Simulation summary

Within r2SCAN+rVV10, pyridine adsorbed on fluorinated bixbyite In2O3(111), with 3.4 bridging F per nm² (coverage 0.56 per nm², intact) is found to have a shortest bond from adsorbate N to surface In of 2.42 angstrom. Within LAK on r2SCAN geometries, an O atom (bonded to 2 In, 1 Ga and 1 Zn; 2.99 Å from the defect) at an O vacancy holding two H (charge +2; as one H on metal and a hydroxyl; the missing O was bonded to 1 In, 1 Ga and 1 Zn; nearest metals Ga at 1.8 Å, In at 2.4 Å, Zn at 2.5 Å, Zn at 3.0 Å and Ga at 3.6 Å) in InGaZnO4 with an amorphous structure (remark: such values missed their lab check; a learned potential made the glass) is found to have a ¹⁷O quadrupolar coupling constant C_Q of -1.93 MHz. TiSi2 (Fddd) (C54 structure, axes b < a < c, in uniaxial strain normal to (001), lateral lattice held) was studied in DFT-r2SCAN, where its deformation energy ΔE at 1.2% strain in tension equals 2.7 meV atom⁻¹, its deformation energy ΔE at 3% strain in tension equals 15.8 meV atom⁻¹, its deformation energy ΔE at 6% strain in tension equals 56.7 meV atom⁻¹ and its deformation energy ΔE at 9% strain in tension equals 115.2 meV atom⁻¹. a single Mo adatom on Ru(0001) with 0.25 ML Cr substituted into the top layer was studied in transition-state theory on r2SCAN+rVV10 with PBEsol's prefactor (remark: not checked against measurements; the added element's arrangement is assumed), where its site-to-site jump frequency per path along the easiest direction at 25 °C equals 3.1e-06 s⁻¹, its site-to-site jump frequency per path along the easiest direction at 100 °C equals 0.013 s⁻¹, its site-to-site jump frequency per path along the easiest direction at 250 °C equals 170 s⁻¹ and its site-to-site jump frequency per path along the easiest direction at 400 °C equals 34000 s⁻¹. A Mo atom (in Cl2HMoO2; bonded to 2 O, H and 2 Cl, and to Si of the surface) of reacted MoO2Cl2 (split into Cl2MoO (on H and Si) and O (on Si)) on Si(111):H with a single H on every topmost Si atom (coverage 0.87 per nm²) was studied in r2SCAN on r2SCAN+rVV10 geometries (remark: other products may be lower), where its Mo Bader charge (ground state) equals 1.87 e. Within DFT-HSE06, an O dangling bond (backed by one Ge) near the interface of GeO2 on Ge(001) (5.0 Å into the amorphous GeO2 from interface 2) (remark: one site in one model) is found to have a net spin moment, q = 0 of 1 μ_B, a shortest bond length of the O atom, to Ge, charge state 0 of 1.775 angstrom, an atomic charge of O in the intrinsic atomic orbital basis, charge state 0 of -0.44 e and a largest Hirshfeld atomic magnetic moment, on O, in charge state 0 of 0.91 μ_B. Within rev-vdW-DF2, MoO2Cl2 on Mo(321) (remark: some starts fell apart, so it may be short-lived) is found to have a ΔE_ZPE,ads of 0 eV, an adsorbate net charge from Bader charge analysis of -2.26 e, a ΔΦ upon adsorption (1 adsorbate per 1.11 nm²) of 0.22 eV and a largest harmonic frequency of the adsorbed species of 529 1/cm. Methoxo(methyl)bis(methylcyclopentadienyl)hafnium adsorbed on AlN(0001), with NH2 on three in four of the top Al atoms and NH3 on the rest (1.00 nm² cell) was studied in transition-state theory on optB88-vdW//r2SCAN+rVV10 (remark: not checked against measurements; the polar slab has an unscreened field), where its Arrhenius activation energy for molecular desorption (250 °C) equals 0.94 eV, its lg(k_des/s⁻¹), molecular desorption, T = 150 °C equals 6.9, its lg(k_des/s⁻¹), molecular desorption, T = 250 °C equals 9.1, its lg(k_des/s⁻¹), molecular desorption, T = 350 °C equals 10.5 and its lg(k_des/s⁻¹), molecular desorption, T = 450 °C equals 11.5. cyclo[CH2CH2CH2CHCH]* → cyclo[CH2CH2CHCHCH]* + H* on the Si-terminated (111) surface of CoSi2 was studied in RPBE//rev-vdW-DF2, where its transition-state level on the energy profile, with the gas-phase reactant as zero equals 1.02 eV. Al on Si's site in Si2N2O (Cmc21) (charge 0, spin 1/2, about C1 symmetry, nucleus: N with 3 Si at 1.71 to 1.73 Å, 2.77 Å from the atom with the most spin) was studied in r2SCAN on HSE06 geometries, where its e²Qq/h (¹⁴N) equals -1.71 MHz and its net spin within the atom's Voronoi cell equals 0.048 electrons. The Mg-O pair (Mg on Cu's site and interstitial O) in Cu (Fm-3m) (108-site supercell) was studied in DFT-r2SCAN, where its pair separation r(Mg–O) for the most stable structure identified equals 1.90 angstrom. gaseous HfCp(NMe2)⁻ (doublet, anion of: (cyclopentadienyl)(dimethylamido)hafnium) was studied in B2GP-PLYP-D3(BJ)//ωB97X-D3(BJ) (remark: spin-contaminated), where its quartet–doublet electronic energy gap (EQ − ED) equals 0.52 eV. Pca2₁ HfO2 with 3.12% Ba on cation sites, compensated by vacancies on 1.56% of O sites ((111) film at +1% biaxial strain, one quasi-random Hf31BaO63 cell) was studied in DFT-PBEsol (remark: not checked against measurements), where its calculated bandgap (counting any defect levels) equals 3.95 eV. Within r2SCAN+rVV10, the reaction N-H* + MoCl5 → N-MoCl4* + HCl at a full inhibitor layer of HCOOH (bound by HCOOH + NH2* → CHO2* + NH3; 4.3 per nm²), less one molecule per cell, on NH2/NH-terminated amorphous Si3N4 (4.3 NH2/nm², 4.3 NH/nm²) (1.16 nm² cell) (remark: not checked against measurements; its edge-sharing tetrahedra may be unusually reactive; one patch of a glass that a learned potential made; the slab has a lower form) is found to have an ETS relative to the separated reactants of 0.06 eV, an activation barrier from the adsorbed state of 1.34 eV, a shift of the transition-state energy by the inhibitor, inhibited less uninhibited surface, each at its best site of 1.06 eV, a reaction energy with the products still adsorbed, referenced to the separated reactants of -1.23 eV and a reaction energy from the separated reactants to the separated products of -0.83 eV. the reaction Co(iPr-amd)2* → Co(CH3CH(CH2)NC(CH3)NCH(CH3)CH3)(iPr-amd)* + H* on Co/Si-terminated CoSi(100) (iPr-amd: N,N'-diisopropylacetamidinate) was studied in RPBE//rev-vdW-DF2 (remark: this method puts whole depositions too far uphill; close to its periodic image, so may depend on the cell's size; may be bound too weakly, as this method favours another spin), where its reaction energy for separately adsorbed reactants and products equals 0.05 eV. Within a collision-limit estimate on r2SCAN-D4//PBE0-D3(BJ), the gas-phase reaction ZrCl4(NMe3) → ZrCl4 + NMe3 (remark: not checked against measurements) is found to have an upper bound on log10(k∞/s⁻¹) at 200 °C of 8.7, an upper bound on log10(k∞/s⁻¹) at 300 °C of 10.4 and an upper bound on log10(k∞/s⁻¹) at 400 °C of 11.5. an O vacancy near the interface of monoclinic-phase HfO2(001) on an amorphous SiO2 layer (5.9 Å into the monoclinic HfO2 from interface 1, total charge +2, reaction: H in the O vacancy + H on a nearby anion → the vacancy + H2) was studied in DFT-r2SCAN (remark: one path at one site in one model; not checked against measurements), where its reverse barrier equals 0.09 eV. the splitting of Zn(OH)(H2O)2-OSn(OH)3 at the Zn-O linkage by aqueous HF etchant (cluster model for IGZO, ITO and other In, Ga, Zn or Sn oxides) (3 further explicit waters, etchant at 1 mol/L, a path on which the metal first binds the new group) was studied in ωB97M-V/SMD//B3LYP-D4 (remark: this method missed its lab check; the change with temperature is unreliable; the metal has fewer neighbors than in many solids, so may react far more easily than its film; the metal may hold too few waters; ωB97M-V's barriers on metals are below measured ones; forms with a further bridge, which can be much lower, were left out), where its activation free energy at 80 °C (largest rise from the reactants or any earlier minimum) equals 43.7 kJ mol⁻¹ and its log10(k_Eyring/s⁻¹) per bond at 80 °C with 1 mol/L etchant equals 6.4. the gas-phase dissociative electron attachment e⁻ + HfF → Hf + F⁻ was studied in CCSD(T)//ωB97X-D3(BJ) (remark: not checked against measurements; an atom's spin-orbit lowering may be too small), where its thermochemical threshold Eth(0 K) equals 3.59 eV. Within ωB97M-V//r2SCAN+rVV10, the reaction Al* + 3 F* + 2 Al(CH3)3(g) → Al vacancy + 3 AlF(CH3)2(g) at a top Al atom (originally bonded to 2 O and 2 F) on amorphous Al2O3 with 7.2 F per nm² (1.11 nm² cell) (remark: r2SCAN+rVV10 missed its lab check on which materials etch; one patch of a glass that a learned potential made; the surface is metastable, as it has a lower form) is found to have a total reaction energy per atom removed of 2.60 eV. Within transition-state theory on ωB97M-V//r2SCAN+rVV10, the reaction O-H* + Ru(PhEt)(Et-chd) → O-Ru(PhEt)(Et-chd·H)* (Ru(PhEt)(Et-chd) = (1-ethyl-1,4-cyclohexadiene)(ethylbenzene)ruthenium) on amorphous SiO2 with 4.1 OH per nm² (1.45 nm² cell, gas at 10 Pa) (remark: r2SCAN+rVV10 missed its lab check on sticking probabilities; a higher saddle may lie on the way; a lower path may exist; an approximate top, which may be no true saddle; one patch of a glass that a learned potential made; the adsorbed and transition states count from slightly different forms of the surface; the product can fall back, so it assumes a further step that takes 1 s; the slab has a lower form) is found to have a log10 of the net turnover frequency in s⁻¹ at 150 °C, neglecting competing reactions of 0.3, a log10 of the net turnover frequency in s⁻¹ at 250 °C, neglecting competing reactions of -2.7, a log10 of the net turnover frequency in s⁻¹ at 350 °C, neglecting competing reactions of -4.9 and a log10 of the net turnover frequency in s⁻¹ at 450 °C, neglecting competing reactions of -6.5. Sc-doped, O-deficient tetragonal Hf0.5Zr0.5O2 (P42/nmc) with Sc on 12.5% of cation sites and compensating vacancies on 3.12% of O sites (clamped to the polar phase's (111) plane at 0% biaxial strain, in its own lowest orientation, one quasi-random Hf14Zr14Sc4O62 cell) was studied in r2SCAN+rVV10, where its cell volume normalized per cation site equals 32.97 Å³ and its average biaxial film stress σf (compressive negative) equals 0.4 GPa. C2H4 on an a-HfO2 surface with an OH density of 6.7 nm⁻² (coverage 0.84 per nm², intact) was studied in rev-vdW-DF2//r2SCAN+rVV10 (remark: not checked against measurements; one small patch, and a learned potential made the glass), where its E_ads (negative for stable adsorption) equals -0.40 eV. Within ωB97M-V/SMD//B3LYP-D4 with no outer waters, the [CrO2F(OH)] species in an aqueous medium (tetrahedral, singlet) is found to have a q_IAO(Cr) of 1.55 e, an IAO partial charge on coordinated F of -0.49 e, a q_IAO(OH ligand) of -0.23 e, an average IAO charge per oxo ligand of -0.41 e and a q_IAO(most positive H) of 0.445 e.